Simulation summary

AFQMC predicts that marshite (CuI) (on the r2SCAN+rVV10 structure) has a binding energy per atom relative to free atoms of 2.84 eV/atom. In the lab, it shows a cohesive energy of 124.6 kcal/mol (298 K).
RPA predicts that L12 SnPd3 (space group Pm-3m, No. 221) (on the r2SCAN structure) has a binding energy per atom relative to free atoms of 4.08 eV/atom.
r²SCAN gives Cr2GeC MAX phase (space group P63/mmc) a binding energy per atom relative to free atoms of 4.66 eV/atom.
r²SCAN gives Gd2O3 (space group Ia-3, No. 206) a binding energy per atom relative to free atoms of 7.03 eV/atom.
RPA predicts that Sn2Ir (space group Fm-3m, No. 225) (on the r2SCAN structure) has a binding energy per atom relative to free atoms of 4.96 eV/atom.
RPA predicts that MgCu2-type Ni2Sc (on the r2SCAN structure) has a binding energy per atom relative to free atoms of 4.63 eV/atom.
r²SCAN predicts that beta-Ge3N4 has a binding energy per atom relative to free atoms of 4.56 eV/atom.
r²SCAN predicts that zinc-blende InP has a binding energy per atom relative to free atoms of 3.27 eV/atom. As measured, it has a cohesive energy of 159 kcal/mol, or 3.45 eV per atom (zincblende).
r²SCAN gives AuHf (space group P4/nmm, No. 129) a binding energy per atom relative to free atoms of 5.48 eV/atom.
r²SCAN gives alpha-CdSO4 a binding energy per atom relative to free atoms of 4.10 eV/atom.
RPA gives hexagonal GaPtMn (on the r2SCAN structure) a binding energy per atom relative to free atoms of 4.22 eV/atom.
r2SCAN+rVV10 predicts that WAg2O4 (space group Pnn2, No. 34) has a binding energy per atom relative to free atoms of 5.17 eV/atom.
r2SCAN+rVV10 gives CeTl2P2S7 (space group P2_1/c, No. 14) a binding energy per atom relative to free atoms of 4.04 eV/atom.
r2SCAN+rVV10 gives CrC6O6 (space group Pnma, No. 62) a binding energy per atom relative to free atoms of 5.93 eV/atom.
r²SCAN gives SrB4O7 (space group Pmn21) a binding energy per atom relative to free atoms of 6.69 eV/atom.
r2SCAN+rVV10 predicts that farringtonite Mg3(PO4)2 (space group P21/c) has a binding energy per atom relative to free atoms of 5.61 eV/atom.